Computed values

CuNCO [P2_1/m]
functional: DD-PBE0
calculated band gap: 5.0 eV

Bi6Ag2AuPd [P2]
functional: DFT-PBEsol
remark: doubtful
extinction coefficient at 589 nm: 4.538

TcAg2F6 [P-3m1], fixed Na2TcF6 cell
functional: vdW-DF3-opt2
remark: doubtful: the average over energy may be far from the value at the Fermi level itself, and can even change the other way
density of states within about 0.2 eV of the Fermi level: 1.584 states/eV per atom

CrFe5Al4 [P4/mmm]
functional: TASK
remark: doubtful
density of states within about 0.2 eV of the Fermi level: 1.163 states/eV per atom
spin polarisation near the Fermi level: -56.34 %
largest spin moment on one atom: 2.550 μB

Sr4Se3 [R-3m]
functional: DFT-HSE06
lowest optical phonon at the zone centre (negative if imaginary): 43.85 cm⁻¹

Ta4V6PbSi [P-3m1], on the lattice of Ta4V6GeSi
functional: DFT (LDA)
density of states within about 0.4 eV of the Fermi level: 1.017 states/eV per atom

Al2S3 [I41md]
functional: DFT-PBEsol
bulk modulus: 31 GPa

CdGd3Mg2 [Cmmm]
functional: BEEF-vdW
net moment: 3.8 μB per atom